Simulation summary

r2SCAN+rVV10 gives BaO6PPd (space group P312) (remark: doubtful: the average over energy may be far from the value at the Fermi level itself, and can even change the other way) a DOS near E_F (about ±0.2 eV) of 0.548 states/eV per atom.
PBEsol predicts that CaO6SeZr (space group P312) ((11-20) biaxial strain, ε = +0.8%) has a conduction-band effective mass of 0.55 m_e.
r2SCAN gives Nb6Ta (space group I4/mmm) (ε_biax = +2.4% in the (001) plane, all other strains zero) a mean nearest-neighbour (NN) spacing of 2.904 Å, a distance from tantalum to the closest atom in its first coordination shell of 2.909 Å and a longest center-to-vertex distance in the Ta coordination polyhedron of 2.909 Å.
PBEsol gives Co3Pt7 (space group C2/m) a DOS near E_F (about ±0.2 eV) of 1.213 states/eV per atom, a near-E_F spin polarization of -38.40 % and a highest spin moment of any atom of 1.899 μ_B.